Relaxed structures from a DFT study of an uncharged 180° domain wall in a CuInP2S6-type monolayer of CuInP2Se6; at +2% biaxial strain, started between two rows of mobile ions

They can include metastable forms, forms that only their symmetry keeps from distorting, and reference structures, such as a clean host or a free molecule. Many lattices were held, and may come from another functional.

A free-standing sheet (2 Cu, 2 In, 4 P and 12 Se atoms), relaxed in r2SCAN+rVV10:
20
Lattice="5.6672 -3.2719 0 11.3343 6.5439 0 0 0 18" pbc="T T F"
Se 15.167 2.264 7.131
Se 13.1 5.413 7.109
Se 5.793 -1.103 7.17
Se 9.448 -0.966 7.32
Se 11.317 2.064 7.344
Se 7.512 2.18 7.389
Cu 3.763 -0.013 7.626
P 16.962 3.292 7.789
P 5.711 3.249 7.965
In 13.277 3.228 8.891
In 7.492 0.024 9.109
P 5.626 -3.246 10.035
P 5.704 3.248 10.211
Cu 9.441 3.253 10.374
Se 15.133 4.323 10.611
Se 1.796 1.017 10.656
Se 11.441 4.428 10.68
Se 13.149 1.194 10.83
Se 9.472 0.963 10.891
Se 5.711 1.179 10.869

A free-standing sheet (2 Cu, 2 In, 4 P and 12 Se atoms), relaxed in r2SCAN+rVV10:
20
Lattice="5.6672 -3.2719 0 11.3343 6.5439 0 0 0 18" pbc="T T F"
Se 5.591 -1.166 7.261
Se 1.862 -0.987 7.261
Se 11.258 2.106 7.261
Se 3.881 2.153 7.261
Se 7.529 2.285 7.261
Se 9.548 5.425 7.261
P 0 0 7.836
P 5.667 3.272 7.836
In 7.556 0 8.753
In 13.223 3.272 8.753
P 0 0 10.081
P 5.667 3.272 10.081
Cu 3.778 0 10.309
Cu 9.445 3.272 10.309
Se 7.446 -2.094 10.739
Se 9.425 0.952 10.739
Se 5.798 1.142 10.739
Se 13.113 1.178 10.739
Se 15.092 4.224 10.739
Se 11.465 4.414 10.739

A free-standing sheet (4 Cu, 4 In, 8 P and 24 Se atoms), relaxed in r2SCAN+rVV10:
40
Lattice="5.6672 -3.2719 0 22.6687 13.0878 0 0 0 18" pbc="T T F"
Se 20.842 5.563 7.081
Se 18.774 8.716 7.08
Se 5.78 -1.122 7.199
Se 22.801 8.741 7.178
Se 26.407 8.909 7.172
Se 24.422 11.925 7.195
Se 16.998 5.334 7.295
Se 9.583 5.392 7.331
Se 13.239 5.517 7.348
Se 9.432 -0.987 7.372
Se 11.282 2.049 7.357
Se 7.486 2.15 7.402
Cu 20.768 9.861 7.561
Cu 3.756 -0.033 7.692
P 5.646 -3.252 7.85
P 22.632 6.584 7.762
P 11.371 6.509 7.905
P 5.7 3.237 7.992
In 13.256 3.238 8.839
In 18.944 6.5 8.842
In 7.492 0.024 9.158
In 24.512 9.827 9.161
P 22.622 6.555 10.008
P 28.287 9.83 10.095
P 5.72 3.26 10.239
P 11.362 6.536 10.15
Cu 15.095 6.509 10.308
Cu 9.49 3.284 10.439
Se 20.788 7.558 10.598
Se 17.098 7.675 10.628
Se 18.802 10.795 10.644
Se 3.825 -2.136 10.651
Se 1.788 1.028 10.705
Se 22.547 10.995 10.669
Se 13.171 1.214 10.822
Se 15.118 4.209 10.805
Se 11.513 4.42 10.828
Se 18.807 4.445 10.801
Se 9.496 0.985 10.92
Se 5.731 1.199 10.919

A free-standing sheet (4 Cu, 4 In, 8 P and 24 Se atoms), relaxed in r2SCAN+rVV10:
40
Lattice="5.6672 -3.2719 0 22.6687 13.0878 0 0 0 18" pbc="T T F"
Se 5.591 -1.166 7.261
Se 1.862 -0.987 7.261
Se 11.258 2.106 7.261
Se 3.881 2.153 7.261
Se 7.529 2.285 7.261
Se 9.548 5.425 7.261
Se 16.926 5.378 7.261
Se 13.196 5.557 7.261
Se 15.215 8.697 7.261
Se 22.593 8.65 7.261
Se 18.864 8.829 7.261
Se 20.883 11.969 7.261
P 0 0 7.836
P 5.667 3.272 7.836
P 11.334 6.544 7.836
P 17.002 9.816 7.836
In 7.556 0 8.753
In 13.223 3.272 8.753
In 18.891 6.544 8.753
In 24.558 9.816 8.753
P 0 0 10.081
P 5.667 3.272 10.081
P 11.334 6.544 10.081
P 17.002 9.816 10.081
Cu 3.778 0 10.309
Cu 9.445 3.272 10.309
Cu 15.112 6.544 10.309
Cu 20.78 9.816 10.309
Se 7.446 -2.094 10.739
Se 9.425 0.952 10.739
Se 5.798 1.142 10.739
Se 13.113 1.178 10.739
Se 15.092 4.224 10.739
Se 11.465 4.414 10.739
Se 18.781 4.45 10.739
Se 20.759 7.496 10.739
Se 17.132 7.686 10.739
Se 24.448 7.722 10.739
Se 26.426 10.768 10.739
Se 22.799 10.958 10.739

A free-standing sheet (2 Cu, 2 In, 4 P and 12 Se atoms), relaxed in PBEsol:
20
Lattice="5.6238 -3.2469 0 11.2475 6.4938 0 0 0 18" pbc="T T F"
Se 15.037 2.227 7.115
Se 13.015 5.346 7.081
Se 5.769 -1.071 7.158
Se 9.354 -0.965 7.318
Se 11.186 2.074 7.365
Se 7.494 2.181 7.42
Cu 3.736 -0.023 7.617
P 16.839 3.264 7.775
P 5.661 3.225 7.975
In 13.176 3.201 8.878
In 7.432 0.024 9.122
P 5.587 -3.225 10.025
P 5.655 3.227 10.225
Cu 9.359 3.224 10.383
Se 3.765 -2.16 10.58
Se 1.827 0.984 10.635
Se 11.358 4.371 10.682
Se 13.06 1.214 10.842
Se 9.37 0.956 10.919
Se 5.657 1.148 10.885

A free-standing sheet (2 Cu, 2 In, 4 P and 12 Se atoms), relaxed in PBEsol:
20
Lattice="5.6238 -3.2469 0 11.2475 6.4938 0 0 0 18" pbc="T T F"
Se 5.486 -1.129 7.271
Se 1.903 -0.94 7.271
Se 3.859 2.069 7.271
Se 11.11 2.117 7.271
Se 7.526 2.307 7.271
Se 9.483 5.316 7.271
P 0 0 7.83
P 5.624 3.247 7.83
In 7.498 0 8.722
In 13.122 3.247 8.722
P 0 0 10.077
P 5.624 3.247 10.077
Cu 3.749 0 10.303
Cu 9.373 3.247 10.303
Se 7.403 -2.048 10.729
Se 9.319 0.941 10.729
Se 5.773 1.106 10.729
Se 13.027 1.199 10.729
Se 14.943 4.188 10.729
Se 11.397 4.353 10.729

A free-standing sheet (4 Cu, 4 In, 8 P and 24 Se atoms), relaxed in PBEsol:
40
Lattice="5.6238 -3.2469 0 22.4951 12.9875 0 0 0 18" pbc="T T F"
Se 20.653 5.51 7.037
Se 18.636 8.637 7.027
Se 22.634 8.711 7.146
Se 26.17 8.869 7.14
Se 5.772 -1.075 7.197
Se 24.247 11.806 7.184
Se 16.824 5.279 7.285
Se 9.343 -0.993 7.405
Se 7.467 2.145 7.445
Se 11.135 2.065 7.425
Se 9.54 5.241 7.38
Se 13.23 5.51 7.414
Cu 20.598 9.808 7.51
Cu 3.734 -0.055 7.711
P 22.45 6.542 7.718
P 5.603 -3.219 7.828
P 11.299 6.432 7.926
P 5.658 3.21 8.033
In 13.173 3.196 8.832
In 18.786 6.457 8.801
In 7.446 0.017 9.199
In 24.3 9.759 9.168
P 22.446 6.505 9.967
P 28.04 9.755 10.074
P 11.283 6.49 10.172
P 5.688 3.232 10.282
Cu 14.957 6.454 10.289
Cu 9.442 3.261 10.49
Se 3.781 -2.022 10.586
Se 20.619 7.539 10.555
Se 16.964 7.595 10.595
Se 18.716 10.675 10.575
Se 22.264 10.882 10.62
Se 1.783 0.975 10.715
Se 14.972 4.174 10.816
Se 18.678 4.461 10.803
Se 13.099 1.229 10.854
Se 11.467 4.37 10.86
Se 9.409 0.977 10.973
Se 5.693 1.16 10.963

A free-standing sheet (4 Cu, 4 In, 8 P and 24 Se atoms), relaxed in PBEsol:
40
Lattice="5.6238 -3.2469 0 22.4951 12.9875 0 0 0 18" pbc="T T F"
Se 5.486 -1.129 7.271
Se 1.903 -0.94 7.271
Se 3.859 2.069 7.271
Se 11.11 2.117 7.271
Se 7.526 2.307 7.271
Se 9.483 5.316 7.271
Se 16.734 5.364 7.271
Se 13.15 5.554 7.271
Se 15.106 8.563 7.271
Se 22.357 8.611 7.271
Se 18.774 8.801 7.271
Se 20.73 11.81 7.271
P 0 0 7.83
P 5.624 3.247 7.83
P 11.248 6.494 7.83
P 16.871 9.741 7.83
In 7.498 0 8.722
In 13.122 3.247 8.722
In 18.746 6.494 8.722
In 24.37 9.741 8.722
P 0 0 10.077
P 5.624 3.247 10.077
P 11.248 6.494 10.077
P 16.871 9.741 10.077
Cu 3.749 0 10.303
Cu 9.373 3.247 10.303
Cu 14.997 6.494 10.303
Cu 20.62 9.741 10.303
Se 7.403 -2.048 10.729
Se 9.319 0.941 10.729
Se 5.773 1.106 10.729
Se 13.027 1.199 10.729
Se 14.943 4.188 10.729
Se 11.397 4.353 10.729
Se 18.651 4.446 10.729
Se 20.567 7.435 10.729
Se 17.02 7.6 10.729
Se 24.274 7.693 10.729
Se 26.19 10.682 10.729
Se 22.644 10.847 10.729

A free-standing sheet (2 Cu, 2 In, 4 P and 12 Se atoms), relaxed in LDA:
20
Lattice="5.5679 -3.2146 0 11.1357 6.4292 0 0 0 18" pbc="T T F"
Se 12.898 5.277 7.094
Se 5.711 -1.062 7.163
Se 9.315 5.365 7.166
Se 9.256 -0.959 7.315
Se 11.035 2.089 7.403
Se 7.455 2.197 7.447
Cu 3.702 -0.024 7.621
P 16.673 3.217 7.788
P 5.602 3.208 7.976
In 13.043 3.173 8.892
In 7.363 0.023 9.108
P 5.545 -3.188 10.024
P 5.585 3.189 10.212
Cu 9.264 3.194 10.379
Se 3.743 -2.089 10.553
Se 1.859 0.957 10.597
Se 11.245 4.322 10.685
Se 5.557 1.106 10.834
Se 12.928 1.2 10.837
Se 9.257 0.95 10.906

A free-standing sheet (2 Cu, 2 In, 4 P and 12 Se atoms), relaxed in LDA:
20
Lattice="5.5679 -3.2146 0 11.1357 6.4292 0 0 0 18" pbc="T T F"
Se 5.391 -1.1 7.292
Se 1.919 -0.904 7.292
Se 3.825 2.004 7.292
Se 10.959 2.114 7.292
Se 7.487 2.311 7.292
Se 9.393 5.219 7.292
P 0 0 7.832
P 5.568 3.215 7.832
In 7.424 0 8.703
In 12.992 3.215 8.703
P 0 0 10.067
P 5.568 3.215 10.067
Cu 3.712 0 10.3
Cu 9.28 3.215 10.3
Se 7.338 -2.013 10.708
Se 9.21 0.932 10.708
Se 5.724 1.081 10.708
Se 12.906 1.202 10.708
Se 14.778 4.146 10.708
Se 11.292 4.295 10.708

A free-standing sheet (4 Cu, 4 In, 8 P and 24 Se atoms), relaxed in LDA:
40
Lattice="5.5679 -3.2146 0 22.2714 12.8584 0 0 0 18" pbc="T T F"
Se 18.451 8.536 7.03
Se 20.428 5.409 7.078
Se 22.401 8.625 7.137
Se 25.897 8.783 7.124
Se 5.733 -1.049 7.186
Se 24.021 11.675 7.173
Se 16.615 5.231 7.327
Se 9.257 -0.994 7.414
Se 9.461 5.127 7.445
Se 10.985 2.079 7.485
Se 7.438 2.16 7.477
Se 13.159 5.495 7.498
Cu 20.387 9.713 7.493
Cu 3.707 -0.067 7.725
P 22.216 6.467 7.718
P 5.553 -3.186 7.802
P 5.61 3.187 8.047
P 11.193 6.362 7.964
In 13.052 3.159 8.848
In 18.59 6.401 8.812
In 7.384 0.012 9.188
In 24.049 9.668 9.152
P 22.227 6.452 9.953
P 27.753 9.66 10.036
P 11.168 6.43 10.198
P 5.628 3.186 10.282
Cu 14.791 6.391 10.275
Se 3.747 -1.93 10.502
Cu 9.354 3.225 10.507
Se 20.423 7.521 10.523
Se 18.58 10.553 10.514
Se 16.782 7.52 10.586
Se 21.981 10.757 10.555
Se 1.79 0.931 10.673
Se 14.804 4.138 10.827
Se 18.497 4.44 10.814
Se 5.606 1.108 10.922
Se 12.972 1.211 10.863
Se 11.362 4.317 10.876
Se 9.302 0.96 10.97

A free-standing sheet (4 Cu, 4 In, 8 P and 24 Se atoms), relaxed in LDA:
40
Lattice="5.5679 -3.2146 0 22.2714 12.8584 0 0 0 18" pbc="T T F"
Se 5.391 -1.1 7.292
Se 1.919 -0.904 7.292
Se 3.825 2.004 7.292
Se 10.959 2.114 7.292
Se 7.487 2.311 7.292
Se 9.393 5.219 7.292
Se 16.527 5.329 7.292
Se 13.055 5.525 7.292
Se 14.961 8.433 7.292
Se 22.094 8.543 7.292
Se 18.623 8.74 7.292
Se 20.529 11.648 7.292
P 0 0 7.832
P 5.568 3.215 7.832
P 11.136 6.429 7.832
P 16.704 9.644 7.832
In 7.424 0 8.703
In 12.992 3.215 8.703
In 18.56 6.429 8.703
In 24.127 9.644 8.703
P 0 0 10.067
P 5.568 3.215 10.067
P 11.136 6.429 10.067
P 16.704 9.644 10.067
Cu 3.712 0 10.3
Cu 9.28 3.215 10.3
Cu 14.848 6.429 10.3
Cu 20.415 9.644 10.3
Se 7.338 -2.013 10.708
Se 9.21 0.932 10.708
Se 5.724 1.081 10.708
Se 12.906 1.202 10.708
Se 14.778 4.146 10.708
Se 11.292 4.295 10.708
Se 18.473 4.417 10.708
Se 20.345 7.361 10.708
Se 16.86 7.51 10.708
Se 24.041 7.631 10.708
Se 25.913 10.576 10.708
Se 22.428 10.725 10.708
